According to r2SCAN, H2Zn4AsPO10 in P1 (remark: doubtful: it includes the strain energy of another functional's geometry) has an energy relative to the composition-weighted average of HZn2PO5 and HZn2AsO5 in their P-1 forms of 2.028 meV atom⁻¹.